DFT results

r2SCAN meta-GGA gives rhombohedral perovskite AlLaO$_3$ a strongest infrared line of 425 cm-1, a strongest infrared line's intensity of 1730 km/mol, a total infrared intensity of 4659 km/mol and a highest polar longitudinal frequency of 729 cm-1.
r2SCAN meta-GGA gives Sr3PdGa10O20 in C2/m a strongest infrared line of 541 cm-1, a strongest infrared line's intensity of 2480 km/mol, a total infrared intensity of 19612 km/mol and a highest polar longitudinal frequency of 849 cm-1.
r2SCAN+U and HSE06 gives CuNi$_2$O$_8$P$_2$ in P$\bar{1}$ a strongest infrared line of 974 cm-1, a strongest infrared line's intensity of 1835 km/mol, a total infrared intensity of 8167 km/mol and a highest polar longitudinal frequency of 1187 cm-1.
r2SCAN meta-GGA predicts that orthorhombic perovskite BaHfS$_3$ has a strongest infrared line of 147 cm-1, a strongest infrared line's intensity of 1084 km/mol, a total infrared intensity of 2578 km/mol and a highest polar longitudinal frequency of 360 cm-1.
r2SCAN+rVV10 and PBEsol predicts that CuGd$_2$RbSe$_4$ in Cmcm has a strongest infrared line of 166 cm-1, a strongest infrared line's intensity of 399 km/mol, a total infrared intensity of 1642 km/mol and a highest polar longitudinal frequency of 213 cm-1.
r2SCAN meta-GGA predicts that BeS in P63mc has a strongest infrared line of 564 cm-1, a strongest infrared line's intensity of 762 km/mol, a total infrared intensity of 1151 km/mol and a highest polar longitudinal frequency of 673 cm-1.
r2SCAN+rVV10 and r2SCAN gives K$_2$Te$_2$Zn in Ibam a strongest infrared line of 146 cm-1, a strongest infrared line's intensity of 196 km/mol, a total infrared intensity of 553 km/mol and a highest polar longitudinal frequency of 185 cm-1.
r2SCAN+rVV10 and r2SCAN predicts that C$_4$CsF$_9$O$_3$S in P2$_1$ has a strongest infrared line of 1248 cm-1, a strongest infrared line's intensity of 657 km/mol, a total infrared intensity of 4369 km/mol and a highest polar longitudinal frequency of 1338 cm-1.
r2SCAN+rVV10 and r2SCAN predicts that CdCON$_2$H$_4$Cl$_2$ in P$\bar{1}$ has a strongest infrared line of 3427 cm-1, a strongest infrared line's intensity of 1021 km/mol, a total infrared intensity of 5821 km/mol and a highest polar longitudinal frequency of 3635 cm-1.
r2SCAN meta-GGA predicts that Ag$_2$O$_{12}$Te$_3$Ti in C2/m has a strongest infrared line of 662 cm-1, a strongest infrared line's intensity of 3601 km/mol, a total infrared intensity of 19517 km/mol and a highest polar longitudinal frequency of 825 cm-1.
r2SCAN meta-GGA gives delafossite AgInO$_2$ in R$\bar{3}$m a strongest infrared line of 364 cm-1, a strongest infrared line's intensity of 1178 km/mol, a total infrared intensity of 1960 km/mol and a highest polar longitudinal frequency of 641 cm-1.
r2SCAN meta-GGA gives BeS$_2$Zn in P$\bar{4}$m2 a strongest infrared line of 474 cm-1, a strongest infrared line's intensity of 1080 km/mol, a total infrared intensity of 1826 km/mol and a highest polar longitudinal frequency of 613 cm-1.
r2SCAN meta-GGA gives InSbO4 in P21/c a strongest infrared line of 473 cm-1, a strongest infrared line's intensity of 1187 km/mol, a total infrared intensity of 4442 km/mol and a highest polar longitudinal frequency of 758 cm-1.
r2SCAN+U and HSE06 gives AsMnO$_6$Pd in C2/c a strongest infrared line of 584 cm-1, a strongest infrared line's intensity of 1541 km/mol, a total infrared intensity of 7364 km/mol and a highest polar longitudinal frequency of 726 cm-1.
r2SCAN meta-GGA predicts that MgO$_6$Ta$_2$ in Pbcn has a strongest infrared line of 718 cm-1, a strongest infrared line's intensity of 907 km/mol, a total infrared intensity of 9562 km/mol and a highest polar longitudinal frequency of 904 cm-1.
r2SCAN+rVV10 and r2SCAN gives Sr5As3H in P63/mcm a strongest infrared line of 625 cm-1, a strongest infrared line's intensity of 3398 km/mol, a total infrared intensity of 7047 km/mol and a highest polar longitudinal frequency of 663 cm-1.
r2SCAN meta-GGA gives LaInO3 in P63cm a strongest infrared line of 277 cm-1, a strongest infrared line's intensity of 2151 km/mol, a total infrared intensity of 3732 km/mol and a highest polar longitudinal frequency of 633 cm-1.
r2SCAN+U and HSE06 gives Ca2TaVO6 in P21/c a strongest infrared line of 250 cm-1, a strongest infrared line's intensity of 1529 km/mol, a total infrared intensity of 12356 km/mol and a highest polar longitudinal frequency of 783 cm-1.
r2SCAN+U and HSE06 predicts that Mn$_2$O$_9$Sr$_3$Ta in P$\bar{3}$m1 has a strongest infrared line of 581 cm-1, a strongest infrared line's intensity of 5965 km/mol, a total infrared intensity of 23285 km/mol and a highest polar longitudinal frequency of 788 cm-1.
r2SCAN+rVV10 and r2SCAN predicts that Al$_4$BaSe$_7$ in Pc has a strongest infrared line of 305 cm-1, a strongest infrared line's intensity of 530 km/mol, a total infrared intensity of 3562 km/mol and a highest polar longitudinal frequency of 440 cm-1.
r2SCAN meta-GGA gives anti-K2NiF4-type Ca$_4$OP$_2$ a strongest infrared line of 176 cm-1, a strongest infrared line's intensity of 1473 km/mol, a total infrared intensity of 5079 km/mol and a highest polar longitudinal frequency of 504 cm-1.
r2SCAN meta-GGA predicts that SrZr(PO4)2 in P-1 has a strongest infrared line of 966 cm-1, a strongest infrared line's intensity of 1509 km/mol, a total infrared intensity of 10448 km/mol and a highest polar longitudinal frequency of 1218 cm-1.
r2SCAN+U and HSE06 gives γ-CoV2O6 in P-1 a strongest infrared line of 690 cm-1, a strongest infrared line's intensity of 1359 km/mol, a total infrared intensity of 9887 km/mol and a highest polar longitudinal frequency of 1024 cm-1.
r2SCAN meta-GGA predicts that IrPTe in P2$_1$3 has a strongest infrared line of 343 cm-1, a strongest infrared line's intensity of 418 km/mol, a total infrared intensity of 1040 km/mol and a highest polar longitudinal frequency of 390 cm-1.
r2SCAN+rVV10 and r2SCAN gives Se$_2$TlTm in R$\bar{3}$m a strongest infrared line of 128 cm-1, a strongest infrared line's intensity of 625 km/mol, a total infrared intensity of 968 km/mol and a highest polar longitudinal frequency of 202 cm-1.
r2SCAN+U and HSE06 predicts that Co5GaS8 in F-43m has a strongest infrared line of 364 cm-1, a strongest infrared line's intensity of 773 km/mol, a total infrared intensity of 1562 km/mol and a highest polar longitudinal frequency of 399 cm-1.
r2SCAN meta-GGA predicts that Ge$_7$P$_{12}$Sr in R$\bar{3}$ has a strongest infrared line of 351 cm-1, a strongest infrared line's intensity of 732 km/mol, a total infrared intensity of 3388 km/mol and a highest polar longitudinal frequency of 436 cm-1.
r2SCAN meta-GGA predicts that HgZn3S4 in P-43m has a strongest infrared line of 246 cm-1, a strongest infrared line's intensity of 2159 km/mol, a total infrared intensity of 2367 km/mol and a highest polar longitudinal frequency of 322 cm-1.
r2SCAN meta-GGA gives Cr$_2$H$_6$In$_3$O$_{14}$Rb in R$\bar{3}$m a strongest infrared line of 892 cm-1, a strongest infrared line's intensity of 3829 km/mol, a total infrared intensity of 15765 km/mol and a highest polar longitudinal frequency of 3637 cm-1.
r2SCAN+rVV10 and r2SCAN predicts that Ag2CdSiTe3S in Cm has a strongest infrared line of 462 cm-1, a strongest infrared line's intensity of 605 km/mol, a total infrared intensity of 1734 km/mol and a highest polar longitudinal frequency of 481 cm-1.
r2SCAN meta-GGA gives rocksalt NY in Fm$\bar{3}$m a strongest infrared line of 192 cm-1, a strongest infrared line's intensity of 4442 km/mol, a total infrared intensity of 4442 km/mol and a highest polar longitudinal frequency of 551 cm-1.
r2SCAN meta-GGA predicts that BO$_9$Sm$_3$W in P6$_3$ has a strongest infrared line of 1326 cm-1, a strongest infrared line's intensity of 2384 km/mol, a total infrared intensity of 13102 km/mol and a highest polar longitudinal frequency of 1362 cm-1.